First-principles data

amorphous-phase InGaZnO4, O atom (bonded to 1 In, 1 Ga and 1 Zn; 3.10 Å from the defect) at an O vacancy (charge +2; the missing O was bonded to 2 In and 1 Zn; nearest metals In at 1.9 Å, In at 2.3 Å, Zn at 2.4 Å, Ga at 3.4 Å and Ga at 3.5 Å) / HSE06 on r2SCAN geometries (remark: such values missed their lab check; a learned potential made the glass; includes a lasting rearrangement of the glass) / oxygen-17 quadrupolar coupling C_Q 5.65 MHz
clean copper (111) surface, reaction Ru(tmm)(CO)3 → Ru(tmm)(CO)2* + CO* (Ru(tmm)(CO)3 = tricarbonyl(trimethylenemethane)ruthenium) at a full inhibitor layer of aniline (bound by aniline → C6H6N* + ½ H2; 5.4 per nm²), less one molecule per cell,, 1.48 nm² supercell / r2SCAN+rVV10 (remark: not checked against measurements; a surface atom is drawn up, over an unknown barrier; from a constrained structure, not a true saddle) / transition-state level, with the zero of energy at the separated reactants 2.95 eV / ΔE‡ (from the adsorbed state) 3.42 eV / inhibitor-induced shift in transition-state energy (inhibited minus uninhibited surface, each at its best site) 3.71 eV
reaction Mo(CH2CHCH2)Cp(CO)2(g) + 5/2 N2H4(g) → Mo(s) + CH2CCH2(g) + 5 HCN(g) + 2 CO(g) + 11/2 H2(g) / ωB97M(2) with measured sublimation enthalpies (remark: the same calculation in ωB97M-V missed its lab check) / 298 K reaction enthalpy 6.05 eV
unimolecular decomposition of the free MgBr(NH2) cation to Br + Mg(NH2)⁺ / ωB97M-V//ωB97X-D3(BJ) (remark: not checked against measurements) / ΔE_diss(0 K) 2.32 eV
clean ruthenium (0001) surface, reaction C2H3O2* + NH3 → AcOH + NH2* at a full inhibitor layer of acetic acid (bound by AcOH → C2H3O2* + ½ H2; 7.6 per nm²), 1.57 nm² slab cell, gas phase at 10 Pa / transition-state theory on r2SCAN+rVV10 (remark: this method missed its lab check on layers' densities and losses; includes a rearrangement of the surface) / log10 of the net turnover frequency in s⁻¹ at 150 °C, neglecting competing reactions -9.5 / log10 of the net turnover frequency in s⁻¹ at 250 °C, neglecting competing reactions -7.4 / log10 of the net turnover frequency in s⁻¹ at 350 °C, neglecting competing reactions -6.1 / log10 of the net turnover frequency in s⁻¹ at 450 °C, neglecting competing reactions -5.1
cleavage of hydrogen from surface-bound Si3H8, with SiH3SiHSiH3 and H both staying adsorbed, on NiSi2(111) terminated by silicon / optB88-vdW//rev-vdW-DF2 (remark: not checked against measurements) / energy of reaction with all species adsorbed separately -0.74 eV
beta-silicon nitride (P63/m), germanium at the nitrogen position (Ge(N)), charge state -2, total spin 1/2, N site with CN = 3 (avg. N–Si 1.74 Å), point group ≈ Cs / r2SCAN on HSE06 geometries (remark: this charge is never the stable one) / total spin-up minus spin-down population of the Ge atoms 0.00 electrons / total spin-up minus spin-down population of the N atoms 0.38 electrons / total spin-up minus spin-down population of the Si atoms 0.62 electrons
two-atom system of uncharged Pd and Sn in free space, lowest-energy state found, with respect to the isolated atoms / scalar-relativistic Hartree-Fock (remark: not checked against measurements) / V(r = 0.35 Å) 8828.2 eV / V(r = 0.4 Å) 6090.4 eV / V(r = 0.45 Å) 4402.0 eV / V(r = 0.5 Å) 3277.8 eV / V(r = 0.6 Å) 1874.4 eV / V(r = 0.7 Å) 1075.0 eV
H atom transfer from adsorbed WO(OH)Cl2 to the Si-terminated (112) surface of tetragonal WSi2, leaving WO2Cl2* / harmonic transition-state theory on r2SCAN+rVV10//rev-vdW-DF2 (remark: the same calculation in rev-vdW-DF2 missed its lab check on barriers; the surface itself rearranges) / base-10 logarithm of the forward reaction rate constant in s⁻¹ at 200 °C 5.7 / base-10 logarithm of the forward reaction rate constant in s⁻¹ at 300 °C 7.0 / base-10 logarithm of the forward reaction rate constant in s⁻¹ at 400 °C 8.0
a-InGaZnO (In:Ga:Zn = 2:2:1), In atom (bonded to 6 O at 2.07 to 2.44 Å), undefected host, quenched structure no. 4 / r2SCAN with semicore states (remark: such values missed their lab check, which had only other elements; a learned potential made the glass) / C_Q(¹¹⁵In) 401 MHz
clean hexagonal La2O3(0001) surface, reaction La(OCH3)2* + CH3OH(g) → La(OCH3)3* + H* (on O) at a top La atom (originally bonded to 6 O), 1.20 nm² surface cell / rev-vdW-DF2//r2SCAN+rVV10 (remark: not checked against measurements) / reaction energy ΔE for taking up the ligand -1.38 eV
lanthanum-doped Ga0.75Sc0.25N, hexagonal BN-like polymorph with planarity enforced, 12.5% cation-site doping, 0 GPa, Ga30Sc12La6N48 quasirandom supercell, single configuration / r2SCAN+rVV10 / ECN of Ga 3.6 / average length of bonds to Ga 1.984 angstrom / ECN of La 4.6 / average length of bonds to La 2.364 angstrom / ECN of Sc 4.5 / average length of bonds to Sc 2.135 angstrom